Computed values

compound & case & functional & remark & O 1s core-electron binding energy (CEBE) from the adsorbate-free substrate's vacuum level on a scale anchored to one measured line [eV] & O 1s core-level shift with respect to the substrate line [eV] \\
\hline
α-cristobalite SiO$_{2}$(101) with 4.9 Q³ silanols/nm² & O atom (in Cl2HHfO2; bonded to H, O and Hf) of the adsorbed product of the step O-HfCl3* + H2O2 → O-HfCl2(OOH)* + HCl (earlier: HfCl4 binds at O-H and loses Cl as HCl), coverage 0.61 × 10¹⁴ cm⁻² & PBEsol ΔSCF on r2SCAN+rVV10 geometries & its lab check passed, but had no case like this; the product may have lower forms; less sure, as electrons probably drifted into a level that the hole pulls down & 540.95 & 3.00 \\